## MgO3Zn2 in I-4m2
r2SCAN meta-GGA results
unit cell dimension a: 3.236 angstrom
unit-cell edge length c: 13.56 angstrom
ρ_calc: 4.748 g/cc
mean nearest-neighbour (NN) spacing: 1.970 angstrom
distance from zinc to the closest atom in its first coordination shell: 1.978 angstrom
largest Zn–ligand distance in the first coordination shell: 1.982 angstrom

## AlCo3W2 in Cmmm
r2SCAN meta-GGA results
remark: doubtful: a missing or small moment may come from starting with too little spin, or none; without LO-TO splitting
ω_max(Γ): 442 1/cm

## InSb, under uniaxial strain of +1% in the [110] direction
LAK results
strain energy: 0.523 meV atom⁻¹
longitudinal stress in uniaxial tension (+) or compression (−): 0.550 GPa

## scheelite-type O4PbW in I4_1/a, initially C2/c
r2SCAN meta-GGA results
low-frequency dielectric constant: 23.9
experiment: static permittivity = 21.4 (ceramic, microwave frequency)

## NbNi3 in Pm-3n
LAK results
DOS near EF (about ±0.2 eV): 0.907 states/eV per atom

## Pd7Ti in I4/mmm, (100) biaxial strain, ε∥ = +2.4%, ε⊥ = 0
DFT (PBEsol) results
frequency of the lowest Γ-point optical mode (negative values denote imaginary frequencies): 92.76 1/cm

## Sr2AuCu in Fm-3m
DFT (PBEsol) results
C44: 20.60 GPa
orientationally averaged unscreened plasma frequency: 5.636 eV
ρ0λ averaged over transport directions: 10.61 10⁻¹⁶ Ω m²
polycrystalline Poisson's ratio ν (Hill average): 0.289
polycrystalline P-wave velocity: 3.068 km s⁻¹
transverse elastic wave velocity in the polycrystal: 1.672 km s⁻¹

## PtIr2CuAl4 in P4mm
PET-OMat-S (machine-learned potential) results
E_f: -0.76 eV/atom

## In2MgTe4 in P-42m
DFT (PBEsol) results
bulk modulus B: 27 GPa

## AgBBaSe3 in C2/m, at p = 6 GPa
DD-RSH-CAM results
theoretical band gap: 1.80 eV

## Au5Pd in Cmmm
r2SCAN meta-GGA results
remark: without LO-TO splitting
ω_max(Γ): 157 1/cm

## AlSiSr in P4/nmm
DFT (PBEsol) results
average volume per atom: 23.1 Å³/atom

## Rh5Ta3 in Cmmm, -1.6% isotropic strain within the (001) plane
DFT (PBEsol) results
DOS near EF (about ±0.2 eV): 0.832 states/eV per atom
strain energy: 7.201 meV atom⁻¹
⟨σ∥⟩ (tension positive): -4.955 GPa

## CoPTi4 in I422
DFT (PBEsol) results
basal-plane ρλ: 13.20 10⁻¹⁶ Ω m²
c-axis resistivity scaling figure of merit (ρ0λ): 13.41 10⁻¹⁶ Ω m²
polycrystalline Poisson's ratio ν (Hill average): 0.361
polycrystalline P-wave velocity: 6.383 km s⁻¹
transverse elastic wave velocity in the polycrystal: 2.974 km s⁻¹
Debye temperature derived from elastic moduli: 412.1 K

## MnBeZn2O4 in I-42m
WC results
remark: doubtful: it includes the strain energy of another functional's geometry
E_f: -1.72 eV/atom

## Ge5SiSn2 in Cm, +1% isotropic strain within the (001) plane
DFT (PBEsol) results
average volume per atom: 25.4 Å³/atom